cubic Ta(311) (space group Im3̄m, no. 229), 5.4 Å thick film by DFT (PBEsol) → work function φ 3.88 eV; vs measured: Ta (Im-3m): work function = 4.15 eV (one particular crystal face)